Calculated properties

amorphous Si2N2O functionalized with NH2 at 1.7/nm², OH at 3.4/nm² and NH at 3.4/nm², reaction O-H* + SiHCl3 → O-SiHCl2* + HCl, cell footprint 1.18 nm², gas pressure set to 10 Pa
functional: transition-state theory on optB88-vdW//r2SCAN+rVV10
remark: r2SCAN+rVV10 missed its lab check on sticking probabilities; includes a surface proton's move; its edge-sharing tetrahedra may be unusually reactive; one patch of a glass that a learned potential made; the adsorbed by-product has given its proton to another atom; the slab has a lower form
log10 of the net rate per site in s⁻¹, ignoring competing reactions (150 °C): 1.9
log10 of the net rate per site in s⁻¹, ignoring competing reactions (250 °C): 1.2
log10 of the net rate per site in s⁻¹, ignoring competing reactions (350 °C): 0.8
log10 of the net rate per site in s⁻¹, ignoring competing reactions (450 °C): 0.5

InGaZnO4 in P2/m, vacancy of Ga next to interstitial H, Ga and Zn ordered in rows, charge -1, spin 1/2, about C1 symmetry, nucleus: Zn with 4 O at 1.96 to 2.00 Å, 2.0 Å from the atom with the most spin
functional: hybrid DFT (HSE06)
remark: this charge is never the stable one; the isotropic part lacks core polarization
principal ⁶⁷Zn hyperfine value (smallest in size): -14.2 MHz
principal ⁶⁷Zn hyperfine value (middle in size): -14.9 MHz
principal ⁶⁷Zn hyperfine value (largest in size): -18.3 MHz

C at the S position paired with a vacancy of S across the layer in a free-standing 2H-MoS2 monolayer
functional: r2SCAN+rVV10
remark: a lower bound, as the guest's own compounds aren't counted; not checked against measurements
formation energy when neutral (Mo-rich, with C from graphite): 2.78 eV
formation energy when neutral (S-rich, with C from graphite): 5.56 eV

monolayer 1T-PtSe2
functional: r2SCAN+rVV10
remark: a thin slab's edges, which may be those of its other face
valence band maximum relative to the vacuum level: -5.95 eV
conduction band minimum relative to the vacuum level: -4.36 eV

amorphous SiO2 with 4.1 OH per nm², Mg atom (bonded to 4 O of the surface) of the adsorbed product of the step O-H* + O-Mg(C5H5)* → (O)2Mg* + CpH (earlier: MgCp2 binds at O-H and loses Cp as CpH), coverage 0.69 per nm²
functional: r2SCAN+rVV10
remark: one small patch, and a learned potential made the glass; the surface is metastable, as it has a lower form; the product may have lower forms
shortest bond length Mg-O (to the surface): 1.85 Å
longest bond length Mg-O (to the surface): 2.36 Å
height above the adsorbate-free surface's top heavy atom: -0.6 Å

non-polar orthorhombic (Pbcn) HfO2 with Ti on 6.25% of the cation sites, clamped to the polar phase's (001) plane at -3% biaxial strain, in its own lowest orientation, one quasi-random Hf30Ti2O64 cell
functional: r2SCAN+rVV10
volume per cation site: 35.43 Å³
mean in-plane stress (positive if tensile): -5.7 GPa

Br-loss channel forming SbH⁻ in DEA to gaseous SbHBr
functional: ωB97M-V//ωB97X-D3(BJ)
remark: not checked against measurements
thermochemical threshold energy at 0 K: 1.31 eV

gas-phase reaction SiH3(NsBu2) → SiH3 + NsBu2
functional: r2SCAN-D4//PBE0-D3(BJ)
remark: not checked against measurements
bond dissociation enthalpy at 298 K: 324.6 kJ/mol